Calculated properties

[PBEsol] HfNb2MoC4 [C2/m, no. 12]: formation energy = -0.56 eV per atom
[rev-vdW-DF2] Zr3TiS4Se4, nanosheet (remark: doubtful): electron affinity = 5.55 eV